Simulation summary

Sc5BiTe4 [Immm], neutral point defect N(i), 30-atom supercell by optB86b-vdW => electronic density of states near the Fermi level (within about 0.4 eV) 0.644 states/eV per atom
In6P4AsSb [P3m1], neutral point defect Va(In) (site 1 of 6), 36-atom supercell by rev-vdW-DF2 (remark: doubtful: the moment doesn't fit the electron count, so bands are partly filled on this k-mesh) => computed E_LUMO − E_HOMO 0.000 eV
AgMnO4 [P21/c], (010) surface, 8.3 Å film by HSE12s => ionization energy 7.51 eV
Sc2Cr2CSi2 [C2/m], (100) surface plane, slab thickness = 8.5 Å by vdW-DF-cx (remark: doubtful: it includes the strain energy of another functional's geometry) => γ_surf 2.93 J/m²
Rh4Pt [I4/m], neutral point defect Va(Rh), 30-atom supercell by r²SCAN => average displacement of first-nearest-neighbor atoms away from the defect site -0.036 Å, displacement d_max of the most displaced host atom 0.076 Å
TiCrN [P4/nmm], (100) surface plane, slab thickness = 7.3 Å by MS1 (remark: doubtful) => total magnetic moment per atom 0.25 μB/atom
Ag4Al7 [C2/m], (100) surface plane, slab thickness = 9.1 Å by vdW-DF3-opt1 => work function 4.15 eV
CdSn3Se4 [R-3m] by PET-OMAD-S (machine-learned potential) => lowest optical phonon frequency at Γ (imaginary shown as negative) 47.52 cm⁻¹
AlB6N7 [C2], point defect Ga(B) (site 3 of 3), 1/24 substitution by HSE06 (remark: doubtful: it includes the strain energy of another functional's geometry) => substitution energy 3.43 eV
Sc2Cu2In [P4/mbm], (100) surface plane, slab thickness = 7.1 Å by HSE06 (remark: doubtful) => electronic density of states near the Fermi level (within about 0.2 eV) 0.760 states/eV per atom
ScHfSn, (100)-oriented film, ~8 Å thick ({110} of the parent tetragonal lattice), outermost Sc replaced by Zr by HSE12 => electronic density of states near the Fermi level (within about 0.2 eV) 0.668 states/eV per atom
Ca3SiO [Imma], point defect Zr(Ca) (10-fold site), 1/18 substitution by r²SCAN => substitution energy 1.78 eV
InSbTe2 [R3m], (11-20) surface plane, slab thickness = 8.6 Å by sX-LDA => computed smallest direct gap 0.610 eV
Pt2Zn3Ge2 [P63/mmc], point defect Al(Zn) (9-fold site), 1/18 substitution by r²SCAN => unit cell dimension a 4.208 Å, unit-cell parameter c 15.11 Å, average distance from the impurity site to the 9 nearest atoms 2.650 Å, change in average atomic volume 0.092 %
ordered In2BiSe0.25S0.75 [C222] by PET-OMat-S (machine-learned potential) => cell volume per atom 27.8 Å3/atom
Hf2SnS5Se [Cm] by rVV10 => cell volume per atom 23.9 Å3/atom
Ta2Te2Se, neutral point defect Va(Se) in a sheet, supercell size: 30 atoms, reference: pure elements by LDA (remark: doubtful: it includes the strain energy of another functional's geometry) => formation energy 3.33 eV
Ca2IrB [R3m], neutral point defect Va(Ir), supercell size: 28 atoms, reference: pure elements by LAK (remark: doubtful: it includes the strain energy of another functional's geometry) => formation energy 2.82 eV
LaAuBi [P63/mmc], neutral point defect Va(Bi), supercell size: 36 atoms, reference: pure elements by HSE06 (remark: doubtful: it includes the strain energy of another functional's geometry) => formation energy 3.04 eV
ScHfPd6 [P63/mmc], point defect Mn(Sc), 1/4 substitution by GGA-PBEsol => electronic density of states near the Fermi level (within about 0.4 eV) 0.568 states/eV per atom, spin polarization near EF 5.60 %, total spin magnetic moment of the cell 3.819 μB, highest spin magnetic moment among all atomic sites 3.867 μB
LaZnAl2Si [I4mm], neutral point defect La(Al), 25-atom supercell by WC => electronic density of states near the Fermi level (within about 0.4 eV) 0.475 states/eV per atom
Cd3SSe2 [Cc], (010) surface plane, slab thickness = 6.4 Å by GGA-PBEsol => γ_surf 0.41 J/m²
Fe2NiGa [P4/mmm], point defect Pt(Ni), dopant: Pt, 25% by optB86b-vdW => electronic density of states near the Fermi level (within about 0.4 eV) 0.786 states/eV per atom, spin polarization near EF -45.81 %, total spin magnetic moment of the cell 19.51 μB, highest spin magnetic moment among all atomic sites 2.357 μB
BaCaMgAu2 [I-4m2], neutral point defect Va(Ba), 25-atom supercell by LDA => electronic density of states near the Fermi level (within about 0.4 eV) 0.580 states/eV per atom